Simulation summary

Within HSE06 hybrid DFT, V_O with added H near the a-SiO2/a-InGaZnO4 interface (2.2 Å deep in a-InGaZnO4, measured from interface 2) (remark: one site in one model; the defect moves or rebonds away from this site; an unsure charge correction; a lower structure may be missing; the passivant doesn't stay bonded at the defect; binding against interstitial H probably comes from the glass's unlike sites, not an attraction; includes a wider rearrangement of the stack; not checked against measurements) is found to have a binding energy versus interstitial H 6.0 Å into amorphous InGaZnO4, positive if bound, EF at the center of the a-InGaZnO4 band gap of 0.37 eV.